Calculated properties

- monoclinic KNbO<sub>6</sub>W [Cc]: r²SCAN atomic volume 15.8 A^3/atom
- orthorhombic O<sub>2</sub>Te [Pmc2<sub>1</sub>]: r²SCAN, of the electrons alone birefringence δ 0.218, index of refraction (n) 2.188; vs experiment: O2Te (P41212): refractive index 2.35; O2Te (tellurite, Pbca): size of the birefringence 0.35 (single crystal, at 671 nm)
- BiAlTe3 [P63mc]: r²SCAN+D4 formation energy -0.34 eV/atom
- Cu2IBr [P3m1]: r²SCAN+D4 electron density-of-states effective mass 0.29 m_e, minimum interband spacing to the next-higher band over near-edge electron states 2.22 eV, effective electron mass m<sub>n</sub>* in the direction of lowest mass 0.23 m_e, electron effective mass in the heaviest direction 0.34 m_e, splitting between the lowest and next conduction bands at the conduction band minimum 2.31 eV, hole DOS mass 4.31 m_e
- tetragonal AlB<sub>2</sub> [I4<sub>1</sub>/amd]: r²SCAN computed band gap 0.00 eV
- trigonal AcGaO<sub>6</sub>Te [P312]: r²SCAN net spin moment 0.00 Bohr magnetons per atom
- monoclinic MgO<sub>5</sub>Si<sub>2</sub> [P2/c]: r²SCAN atomic volume 14.5 A^3/atom
- monoclinic Ca<sub>2</sub>S<sub>5</sub>SnSr<sub>2</sub> [C2]: r²SCAN mass density 3.48 g/cc, decomposition energy ΔE<sub>d</sub> (compound minus competing phases) 42 meV/atom, cohesive energy 4.61 eV/atom